Computed values

According to GW (G0W0 from r²SCAN), bismuth(III) telluride (Bi$_2$Te$_3$) (R3m) has a theoretical minimum direct band gap of 0.79 eV, a Z(VBM) of 0.76 and a spectral weight of the quasiparticle peak at the CBM of 0.78. As measured, Bi2Te3 (R-3m) has a smallest direct gap of 0.18 eV.
According to DFT-HSE06, AgNbP$_2$O$_8$ (C2/m) has a theoretical minimum direct band gap of 3.05 eV and a theoretical E$_{gap}$ with SO coupling of 2.94 eV.
At the DFT-HSE06 level, aluminium arsenate (AlAsO$_4$) (Cmmm) shows a theoretical minimum direct band gap of 3.58 eV and a theoretical E$_{gap}$ with SO coupling of 3.59 eV.
According to DFT-r2SCAN, Ba2CmF8 (C2/m) has a theoretical minimum direct band gap of 0.55 eV.
At the DFT-HSE06 level, CaAl2O4 (P21/c) shows a theoretical minimum direct band gap of 6.30 eV and a theoretical E$_{gap}$ with SO coupling of 6.26 eV.
At the DFT-HSE06 level, Hg$_3$SeO$_{10}$Te$_2$ (P2$_1$) shows a theoretical minimum direct band gap of 3.65 eV, a theoretical E$_{gap}$ with SO coupling of 3.61 eV and a theoretical direct gap E$_g$,dir with spin-orbit coupling included of 3.63 eV.
According to DFT-HSE06, wurtzite indium(III) antimonide (P6$_3$mc) has a theoretical minimum direct band gap of 0.37 eV, a theoretical E$_{gap}$ with SO coupling of 0.11 eV and a theoretical direct gap E$_g$,dir with spin-orbit coupling included of 0.11 eV. When InSb (ZnS type, F-43m) is measured, the band gap is 0.17 eV (298 K). When InSb (sphalerite, F-43m) is measured, the band gap is 0.17 eV (300 K, direct).
At the r²SCAN+rVV10 level, Sc$_2$NaI$_6$ (P-31c) shows a theoretical minimum direct band gap of 0.84 eV and a theoretical E$_{gap}$ with SO coupling of 0.81 eV.
According to DFT-HSE06, C$_2$H$_5$ClN$_4$ (P2$_1$/c) has a theoretical minimum direct band gap of 5.76 eV and a theoretical E$_{gap}$ with SO coupling of 5.75 eV.
At the DFT-HSE06 level, CrScSr$_3$O$_6$ (R-3c) shows a theoretical minimum direct band gap of 4.66 eV.
At the DFT-HSE06 level, CuNa$_4$O$_3$ (Cc) shows a theoretical minimum direct band gap of 2.87 eV.
According to DFT-HSE06, In$_3$SbS$_6$ (P2$_1$/m) has a theoretical minimum direct band gap of 2.32 eV, a theoretical E$_{gap}$ with SO coupling of 2.25 eV and a theoretical direct gap E$_g$,dir with spin-orbit coupling included of 2.28 eV.
At the DFT-HSE06 level, CrLuSr$_2$O$_6$ (C2/m) shows a theoretical minimum direct band gap of 1.76 eV.
According to DFT-HSE06, Pb2NpO5 (Immm) has a theoretical minimum direct band gap of 3.12 eV.
According to DFT-HSE06, Eu$_2$CaAsBr$_3$ (P4/mmm) has a theoretical minimum direct band gap of 0.91 eV.
At the DFT-HSE06 level, PtK$_3$HS$_2$O$_6$Cl$_2$ (Cmc2$_1$) shows a theoretical minimum direct band gap of 4.61 eV, a theoretical E$_{gap}$ with SO coupling of 4.46 eV and a theoretical direct gap E$_g$,dir with spin-orbit coupling included of 4.47 eV.
At the DFT-HSE06 level, C$_6$H$_{10}$O$_5$ (P2$_1$) shows a theoretical minimum direct band gap of 6.50 eV and a theoretical E$_{gap}$ with SO coupling of 6.42 eV.
At the DFT-HSE06 level, CuK$_3$Cl$_5$ (Ibam) shows a theoretical minimum direct band gap of 2.27 eV.
At the DFT-r2SCAN level, GaZnKF$_6$ (Imma) shows a theoretical minimum direct band gap of 4.66 eV.
At the DFT-HSE06 level, RbBBr3 (Pnnm) shows a theoretical minimum direct band gap of 5.42 eV and a theoretical E$_{gap}$ with SO coupling of 5.23 eV.
At the DFT-HSE06 level, hafnium disulphide (HfS$_2$) (P6$_3$/mmc) shows a theoretical minimum direct band gap of 2.58 eV, a theoretical E$_{gap}$ with SO coupling of 1.82 eV and a theoretical direct gap E$_g$,dir with spin-orbit coupling included of 2.58 eV. Measurements on HfS2 (P-3m1) find a band gap of 1.96 eV (n-type).
At the DFT-HSE06 level, RbK2TiCl6 (P1) shows a theoretical minimum direct band gap of 2.75 eV.
At the DFT-r2SCAN level, PuBiBaO$_6$ (P-31c) shows a theoretical minimum direct band gap of 2.02 eV and a theoretical E$_{gap}$ with SO coupling of 1.60 eV.
According to DFT-HSE06, C$_8$H$_{15}$N$_5$O$_8$ (P-1) has a theoretical minimum direct band gap of 4.81 eV and a theoretical E$_{gap}$ with SO coupling of 4.79 eV.
At the r²SCAN+U level, VBaNaF$_6$ (P312) shows a theoretical minimum direct band gap of 1.91 eV.
At the DFT-HSE06 level, InKSi$_2$O$_6$ (C2/c) shows a theoretical minimum direct band gap of 5.52 eV and a theoretical E$_{gap}$ with SO coupling of 5.49 eV.
According to DFT-HSE06, Ge$_3$Se$_2$S (C2/m) has a theoretical minimum direct band gap of 0.16 eV, a theoretical E$_{gap}$ with SO coupling of 0.13 eV and a theoretical direct gap E$_g$,dir with spin-orbit coupling included of 0.13 eV.
At the DFT-HSE06 level, Na$_2$SbSO$_4$F$_3$ (Cmce) shows a theoretical minimum direct band gap of 6.09 eV, a theoretical E$_{gap}$ with SO coupling of 5.94 eV and a theoretical direct gap E$_g$,dir with spin-orbit coupling included of 6.03 eV.
At the r²SCAN+U level, Fe$_3$Co$_2$P$_6$TeO$_{24}$ (P1) shows a theoretical minimum direct band gap of 1.34 eV and a theoretical E$_{gap}$ with SO coupling of 0.57 eV.
According to r²SCAN+U, PdCuK$_2$F$_6$ (I4/mmm) has a theoretical minimum direct band gap of 1.78 eV.
At the DFT-HSE06 level, TiInPbI$_6$ (P1) shows a theoretical minimum direct band gap of 1.96 eV and a theoretical E$_{gap}$ with SO coupling of 1.89 eV.
At the r²SCAN+rVV10 level, C$_{14}$H$_{14}$CdN$_4$O$_4$ (Iba2) shows a theoretical minimum direct band gap of 3.08 eV.